Computed values

When HI adsorbed on silicon (100)-(2×1) terminated with one Cl per dimer atom (molecular adsorption, coverage 0.85 nm⁻²) is calculated with ωB97M-V//r2SCAN+rVV10 (remark: not checked against measurements), the adsorption energy, defined as E(adsorbate/surface) − E(surface) − E(free adsorbate) is -0.19 eV.
When Hf(NEt2)4 adsorbed on bare Ru(0001) (molecular adsorption, coverage 0.63 nm⁻²) is calculated with r2SCAN+rVV10 (remark: this method missed its lab check), the adsorption energy, defined as E(adsorbate/surface) − E(surface) − E(free adsorbate) is -3.35 eV.
We ran rev-vdW-DF2 on the WOCl4 adsorption complex on clean W(110) (molecular adsorption, coverage 0.88 nm⁻²) (remark: the same calculation in r2SCAN+rVV10 missed its lab check; partly dissociated, with a bond stretched by over 18%; at best metastable, as a reacted form is lower in r2SCAN+rVV10) and found that its adsorption energy, defined as E(adsorbate/surface) − E(surface) − E(free adsorbate) is -4.74 eV.
We ran optB88-vdW//rev-vdW-DF2 on chd adsorbed on Mo(110) precovered with 10.7 H per nm² (1.12 nm² cell, chd: 1,3-cyclohexadiene) (remark: the same calculation in rev-vdW-DF2 missed its lab check on clean surfaces) and found that its energy of adsorption (negative = exothermic) is -2.12 eV and its weakening of adsorption relative to the clean surface (positive if weaker) is 0.33 eV.
When HCl/a-SiO2 (dried surface, strained exposed Si, 1.4 free OH nm⁻²) (molecular adsorption, coverage 0.69 nm⁻²) is calculated with CCSD(T)-corrected RPA+rSE//r2SCAN+rVV10 (remark: not checked against measurements; one small patch, and a learned potential made the glass; the surface is metastable, as it has a lower form), the adsorption energy, defined as E(adsorbate/surface) − E(surface) − E(free adsorbate) is -0.33 eV.
We ran ωB97M-V//r2SCAN+rVV10 on B2H6 adsorbed at the fluorinated (-111) face of monoclinic HfO2, 18.3 F per square nanometre (molecular adsorption, coverage 0.76 nm⁻²) (remark: not checked against measurements; the surface is metastable, as it has a lower form) and found that its adsorption energy, defined as E(adsorbate/surface) − E(surface) − E(free adsorbate) is -0.41 eV.
We ran r2SCAN+rVV10 on 1,3-diisopropyltriazene adsorbed on bare Cu(111) (molecular adsorption, coverage 0.67 nm⁻²) (remark: this method missed its lab check) and found that its adsorption energy, defined as E(adsorbate/surface) − E(surface) − E(free adsorbate) is -1.55 eV.
When ZrCp(NMe2)3 adsorbed on β-Si3N4(0001) with 6.0 NH2 and 6.0 NH per nm² (molecular adsorption, coverage 0.67 nm⁻²) is calculated with ωB97M-V//r2SCAN+rVV10 (remark: not checked against measurements), the adsorption energy, defined as E(adsorbate/surface) − E(surface) − E(free adsorbate) is -0.96 eV.
When HNEt2 adsorbed on bare monoclinic ZrO2(-111) (molecular adsorption, coverage 0.75 nm⁻²) is calculated with rev-vdW-DF2//r2SCAN+rVV10, the adsorption energy, defined as E(adsorbate/surface) − E(surface) − E(free adsorbate) is -1.38 eV.
When SiCl4 adsorbed on bare anatase TiO2(001) (coverage 0.78 per nm², intact) is calculated with ωB97M-V//r2SCAN+rVV10 (remark: not checked against measurements; the real surface's reconstruction is left out; at best metastable, as a reacted form is lower in r2SCAN+rVV10), the adsorption energy, defined as E(adsorbate/surface) − E(surface) − E(free adsorbate) is -1.92 eV.
When CHF3 adsorbed on amorphous Al2O3 with 7.2 F per nm² (coverage 0.90 per nm², intact) is calculated with HSE06-D3//r2SCAN+rVV10 (remark: not checked against measurements; one small patch, and a learned potential made the glass; the surface is metastable, as it has a lower form), the adsorption energy, defined as E(adsorbate/surface) − E(surface) − E(free adsorbate) is -0.61 eV.
When C2H2 on the Co/Si-terminated (100) surface of CoSi is calculated with RPBE//rev-vdW-DF2 (remark: the same calculation in rev-vdW-DF2 missed its lab check), the energy of adsorption (negative = exothermic) is -1.34 eV and the formation energy with CH4(g) and H2(g) as reference states is 3.20 eV.